Computed values

Calculations on the Sc–B complex (ScAl–BAl) in wurtzite AlN (Cs-symmetric defect, net charge +1) with HSE06 at r2SCAN's lattice yield an interatomic distance d_B–N from the defect B, averaged over 3 adjacent N atoms of 1.510 Å.